Calculated properties

Ta₂Nb₃VN₆ [P3m1], P3m1 order with 5% unlike pairs by r²SCAN => energy relative to the P3m1 ordering with 10% unlike pairs 0.862 meV/atom